- tantalum monophosphide (I41md), substrate-free layer, 1.83 nm thick, parallel to the (100) plane, thickness of 11 atomic planes: RPBE on rescaled r2SCAN geometries (remark: not checked against measurements) per-atom excess energy E_exc vs. bulk (0 K) 0.278 eV per atom, excess energy per unit nominal surface area at 0 K 2.55 J/m²
- subsurface interstitial F under the Ru/Si-terminated CsCl-type RuSi(110) surface, the most weakly bound atom of an adsorbed layer of 5.5 F atoms/nm² (4 per cell), with the others left on the surface, most stable site 2.15 to 4.3 Å deep: BEEF-vdW on rescaled rev-vdW-DF2 geometries (remark: the same calculation in rev-vdW-DF2 missed its lab check on pure metals; a host atom moved far off its site; metastable, as a structure with a displaced host atom lies lower; reference state: metastable, as a structure with another adatom moved lies lower) energy with respect to surface-adsorbed F 4.60 eV
- one Sn atom on substrate-free monolayer 1H-MoTe2 with one vacant Mo site: HSE06+rVV10 on r2SCAN+rVV10 geometries (remark: the same calculation in r2SCAN+rVV10 missed its lab check) E_ads at the most favorable site, referenced to the isolated atom, positive for binding 4.79 eV, ETS − E_free atom for penetration through the sheet -2.71 eV, relative energy of the deepest site (zero: adatom on pristine sheet) -3.56 eV, ΔETS for passing through the sheet (ref. adatom on pristine sheet) -1.48 eV
- α-quartz SiO2 (P3221), F on O's site next to S on O's site, charge 0, spin 1/2, about C1 symmetry, nucleus: S with 2 Si at 2.07 to 2.11 Å, part of the defect, 2.11 Å from the atom with the most spin: DFT-HSE06 (remark: this charge is never the stable one; the isotropic part lacks core polarization) A_iso(³³S) 10.5 MHz, b(³³S) [A∥ = a + 2b] 15.9 MHz
- Os-Al compound OsAl (Pm-3m), suspended 1.47 nm diameter [100]-oriented nanowire, 38 atoms per unit cell, composition Al19Os19: DFT-r2SCAN N_broken/N_bulk for bonds no longer than 3.12 Å in the ideal cut 17 %, fraction of undercoordinated atoms in the ideal bulk-cut structure 58 %
- 3C-carborundum (F-43m), boron substitutional on silicon complexed with a boron substitutional on silicon (BSi–BSi), 3C polytype, charge 0, Cs symmetry, atom: the defect's B with the shorter distance to its nearest C, with 4 C as neighbours: DFT-r2SCAN ωE (stiffest axis, all other atoms clamped) 778 cm^-1, Einstein wavenumber along the intermediate principal axis (all other atoms fixed) 665 cm^-1, Einstein wavenumber along the softest principal axis (all other atoms fixed) 445 cm^-1
- gas-phase protolysis Pt(CH3)2Cp(OH) + H2O → Pt(CH3)Cp(OH)2 + CH4: ωB97X-D3(BJ) activation entropy ΔS‡ at 298 K and 1 bar for the singlet pathway from isolated reactants -160.1 J/(mol K), zero-point energy correction to the activation enthalpy from separated reactants (singlet pathway) -2.9 kJ/mol
- isolated Cr adatom on the clean (010) surface of NiSi (space group Pnma, shortest axis b): r2SCAN+rVV10 (remark: this method missed its lab check on metal adatoms; the adatom is metastable, as it's lower once it enters or rearranges the surface; the thin slab distorts; the surface is metastable, as it has a lower form) E_ads (vs. isolated atom, negative = bound) -3.715 eV